The initial uptake of MoCl5 after the inhibitor ethanol (100 Pa; a layer with a one-molecule gap in each cell wherever it stays) on Cu2O(100) with 5.6 bridging OH per nm² (a model of copper's native oxide) versus amorphous SiO2 with 4.1 OH per nm² (precursor at 10 Pa) was studied in transition-state theory on HSE06-D3(BJ)//r2SCAN+rVV10 (no better than guessing on published processes) (remark: r2SCAN+rVV10 missed its lab check on sticking probabilities; first steps on ideal surfaces, not a film's selectivity; one patch of a glass that a learned potential made; the slab has a lower form; this approach missed its lab check on selectivity; uptake on oxidised Cu is rough), where its orders of magnitude in uptake-rate ratio, oxidized Cu over SiO2, at 250 °C equals 0.3, its orders of magnitude in uptake-rate ratio, oxidized Cu over SiO2, at 400 °C equals 1.0 and its orders of magnitude in uptake-rate ratio, oxidized Cu over SiO2, at 550 °C equals 1.4.